* wurtzite CdSe in P63mc, Ni on Cd's site, in the growth that favours it most, with chemical potentials relative to the elements of 0 eV for Ni and -0.7 eV for Cd: r2SCAN+rVV10 with HSE06 band edges (remark: the defect may not keep this charge in a larger cell; not checked against measurements) formation energy at the VBM for charge state +2 1.22 eV
* zinc indium gallium oxide ZnInGaO4 in #160, calcium-on-gallium substitution (Ca(Ga)), Δμi = 0 for all elements, relative to the elemental phases: HSE06 hybrid DFT (remark: a lower state may be missing; not checked against measurements) formation energy at the VBM for charge state +1 0.74 eV
* hafnium zirconium oxide HfZrO4 in #65, selenium-on-oxygen substitution (Se(O)), at the 4j Wyckoff position with 2 Hf and 1 Zr nearest neighbors averaging 2.10 Å, under the most favorable growth conditions for the defect, Δμ_Se = -0.21 eV and Δμ_O = -3.46 eV with respect to the pure elements: r2SCAN with HSE06 band edges (remark: an unsure finite-size correction; the host itself is unstable; the chemical potentials are unsure; not checked against measurements) formation energy at the VBM for charge state +6 -8.26 eV
* zinc selenide ZnSe, beryllium-on-zinc substitution (Be(Zn)), best-case growth conditions for incorporation, μ_Be = -0.17 eV and μ_Zn = 0 eV with the elemental standard states as zero: r2SCAN with HSE06 band edges (remark: not checked against measurements) formation energy at the VBM for charge state 0 0.17 eV, defect formation energy with EF halfway between the VBM and CBM 0.17 eV
* indium aluminum phosphide InAl3P4 in #215, molybdenum-on-indium substitution (Mo(In)), ordered phase of the alloy, optimal growth conditions for incorporation, chemical potentials of -0.66 eV (Mo) and 0 eV (In) relative to their elemental references: r2SCAN with HSE06 band edges (remark: not checked against measurements) formation energy at the VBM for charge state +3 2.05 eV, formation energy at the VBM for charge state +2 1.62 eV, formation energy at the VBM for charge state +1 1.51 eV, formation energy at the VBM for charge state 0 3.02 eV, formation energy at the VBM for charge state -1 5.11 eV, formation energy at the VBM for charge state -2 8.06 eV
* gallium aluminum arsenide Ga7AlAs8 in #216, germanium-on-aluminum substitution (Ge(Al)), ordered phase of the alloy, optimal growth conditions for incorporation, chemical potentials of -0.05 eV (Ge) and -1.18 eV (Al) relative to their elemental references: r2SCAN with HSE06 band edges (remark: not checked against measurements) formation energy at the VBM for charge state +1 -0.42 eV, formation energy at the VBM for charge state -1 2.91 eV, defect formation energy with EF halfway between the VBM and CBM 0.33 eV
* zircon-type HfSiO4, palladium-on-silicon substitution (Pd(Si)), best-case growth conditions for incorporation, μ_Pd = -0.08 eV and μ_Si = -7.1 eV with the elemental standard states as zero: r2SCAN with HSE06 band edges (remark: not converged with the cell's size; an unsure finite-size correction; not checked against measurements) formation energy at the VBM for charge state -4 21.51 eV
* indium aluminum phosphide InAlP2 in #115, iridium-on-indium substitution (Ir(In)), Δμi = 0 for all elements, relative to the elemental phases: HSE06 hybrid DFT (remark: a hybrid suits this metal reservoir poorly; not checked against measurements) formation energy at the VBM for charge state -2 5.11 eV